First-principles data

crystal, space group, system, method, strain-induced change in total energy [meV per atom], "average in-plane normal stress (+ tensile, − compressive) [GPa]"
Fr2WOCl5, I4mm, "+3% biaxial strain in the (001) plane, other dimensions held", PET-MAD-S 1.6 (machine-learned potential), 4.412, 0.733